Simulation summary

According to HSE06 (relaxed in HSE06), a substitutional nitrogen impurity (N_O) in amorphous In-Ga-Zn-O of composition In:Ga:Zn = 1:1:2 (O site originally coordinated by two Ga at 1.80 and 1.88 Å and one Zn at 1.96 Å) (remark: a learned potential made the glass; not checked against measurements, and a related check on crystals missed; one site in one model) has a donor level (+/0) below Ec of 1.45 eV, an acceptor level (0/-) below Ec of 0.94 eV, a transition level (+/-) above Ev of 1.41 eV, a donor level (+/0) above Ev of 1.15 eV and an acceptor level (0/-) above Ev of 1.66 eV. At the hybrid DFT (HSE06) level, missing oxygen atom in a low-density amorphous InGaZnO₄ network of 4.75 g/cm³ (sample #1, 168 atoms) (remark: a learned potential made the glass; not checked against measurements; the RPA puts such levels lower in energy) shows a CTL (+2/0) depth from the CBM, most stable site at each charge of 0.27 eV. At the DFT (r2SCAN) level, a substitutional nitrogen impurity (N_O) in amorphous In-Ga-Zn-O of composition In:Ga:Zn = 2:3:1 (nearest neighbors of the original O atom: Ga (1.86 Å), Zn (2.05 Å), In (2.10 Å), In (2.30 Å)) (remark: a learned potential made the glass; not checked against measurements, and a related check on crystals missed; the RPA puts such levels lower in energy; one site in one model) shows a transition level (+/-) below Ec of 0.61 eV. According to DD-PBE0, O interstitial in an amorphous In-Zn mixed oxide (In:Zn = 1:2 by moles of metal) (at a site where it rests at charge 0 as a peroxide ion, with O bonded to Zn at 1.95 Å, Zn at 2.30 Å, In at 2.31 Å, and O bonded to Zn at 1.93 Å, Zn at 2.11 Å, Zn at 2.41 Å) (remark: a learned potential made the glass; not checked against measurements, and a related check on crystals missed; one site in one model) has a transition level (0/2-) below Ec of 0.85 eV and a transition level (0/2-) above Ev of 1.86 eV.